Calculated properties

| crystal | symmetry | theory | remark | maximum site-projected spin moment [μB] |
|---|---|---|---|---|
| Be3Mn4Si3O12S | P-43n | LAK | not the ground state | 4.522 |